{"formula": "VMo2CrN4", "sg": "P-6m2, No. 187", "xc": "MACE-MPA-0 (machine-learned potential)", "bulk modulus B [GPa]": 381}
{"formula": "α-iron disilicide", "xc": "PBEsol", "D(E) averaged from about 0.2 eV below to about 0.2 eV above E_F [states/eV per atom]": 0.361}
{"formula": "CaIn2", "sg": "P63/mmc, No. 194", "case": "+2.4% biaxial strain in the (0001) plane", "xc": "r²SCAN", "atomic volume [A^3/atom]": 28.1}
{"formula": "thallium manganese fluoride", "sg": "Pm-3m, No. 221", "xc": "PBE", "magnetization M [μB per atom]": 0.00}
{"formula": "ordered HgSe0.25Te0.75", "sg": "R3m, No. 160", "xc": "Stillinger-Weber (force field)", "VRH shear modulus G [GPa]": 15.23, "E_Hill [GPa]": 41.00, "elastic tensor component C11 [GPa]": 66.84, "elastic tensor component C12 [GPa]": 34.56, "elastic tensor component C13 [GPa]": 31.90, "elastic tensor component C33 [GPa]": 68.97}
{"formula": "AuCu5I6", "sg": "P3m1", "case": "+2% biaxial strain in the (11-20) plane", "xc": "GFN1-xTB (tight binding)", "computed direct band gap [eV]": 1.832}
{"formula": "ordered Mg0.5Zn0.5O", "sg": "Pmn21, No. 31", "case": "at 5 GPa", "xc": "PBEsol", "atomic volume [A^3/atom]": 11.4}
{"formula": "HfSiO4", "sg": "Pmma", "xc": "r²SCAN", "density [g/cm^3]": 3.315, "average nearest-neighbor distance [Å]": 1.714, "lattice parameter a [Å]": 5.536, "b lattice parameter [Å]": 5.893, "lattice parameter c [Å]": 8.311, "average distance from the Hf site to its 4 nearest neighbors [Å]": 1.920, "observed": "HfSiO4 (hafnon, zircon type, I41/amd): density = 6.976 g/cm³ (from X-ray cell)"}
{"formula": "L10 NiCu", "case": "+4.5% biaxial strain in the (100) plane", "xc": "PBE", "lattice parameter c [Å]": 3.769, "density [g/cm^3]": 8.460, "average nearest-neighbor distance [Å]": 2.433, "minimum first-shell distance around Ni [Å]": 2.433, "longest Ni–X distance (X = first-shell neighbor) [Å]": 2.617}
{"formula": "BiInSe2Te", "sg": "R3m", "xc": "SevenNet-l3i5+D3(BJ) (machine-learned potential)", "atomic volume [A^3/atom]": 27.8}
{"formula": "ThCoSn4", "sg": "Cmcm", "xc": "AM05", "D(E) averaged from about 0.4 eV below to about 0.4 eV above E_F [states/eV per atom]": 0.638}
{"formula": "ordered CdSe0.875Te0.125", "sg": "C2/m, No. 12", "xc": "rev-vdW-DF2", "D(E) averaged from about 0.4 eV below to about 0.4 eV above E_F [states/eV per atom]": 0.352}